Calculated properties

the reaction Cu(acac)2(g) + 1/2 (CH3)2NNH2(g) → Cu(s) + 4/3 Hacac(g) + 2/3 CH3CCH(g) + 2/3 CH2CO(g) + 1/2 CH2NH(g) + 1/2 HCN(g) + 2/3 H2O(g) (Hacac: acetylacetone (enol), acac: acetylacetonate) was studied in ωB97M(2) with measured sublimation enthalpies (remark: the same calculation in ωB97M-V missed its lab check), where its reaction enthalpy at 298 K equals 1.81 eV.
Within ωB97M(2) with measured sublimation enthalpies, the reaction Ir(hfac)(CO)2(g) + 5/4 N2H4(g) → Ir(s) + CF3CHO(g) + 2 HCN(g) + 3 CO(g) + 1/4 N2(g) + 3 HF(g) (hfac: hexafluoroacetylacetonate) (remark: the same calculation in ωB97M-V missed its lab check) is found to have a reaction enthalpy at 298 K of 1.81 eV.
Within ωB97M(2) with measured sublimation enthalpies and rev-vdW-DF2's formation energy of the solid, the reaction 2 Ni(CH2CHCH2)Cp(g) + 101/14 Al(CH3)3(g) → Ni2Al3(s) + 2 Al(CH3)2Cp(g) + 31/14 AlCp(g) + 11/14 H2(g) + 88/7 CH4(g) (remark: the same calculation in ωB97M-V missed its lab check) is found to have a reaction enthalpy at 298 K of -4.85 eV.
Within ωB97M-V with measured sublimation enthalpies, the reaction Pt(CH3)2(cod)(g) + 1/2 CH3OH(g) → Pt(s) + 5 C2H2(g) + 1/2 CO(g) + 5 H2(g) (cod: 1,5-cyclooctadiene) (remark: this method missed its lab check) is found to have a reaction enthalpy at 298 K of 11.20 eV.